| Compound | Symmetry | Method | Electronic density of states near the Fermi level (within about 0.2 eV) [states/eV per atom] |
|---|---|---|---|
| NbReS2Se2 | P3m1 | revPBE | 0.789 |